According to r2SCAN+rVV10, against HSE06's band edges, a P dopant on a S site in Cs2Sn2S3 in I213 has an acceptor ionization energy of the dopant of 0.69 eV and a depth of the deepest CTL from the closest band edge of 0.69 eV. At the r2SCAN, against HSE06's band edges level, P on S's site in K2Zn3S4 in P-4m2 shows an acceptor ionization energy of the dopant of 0.88 eV and a depth of the deepest CTL from the closest band edge of 0.88 eV. At the a hydrogen-like model (on r2SCAN+rVV10's band mass) level, Li on Be's site in ZnBeSe2 in Pna21 shows an acceptor ionization energy of the dopant of 0.10 eV and a depth of the deepest CTL from the closest band edge of 0.10 eV.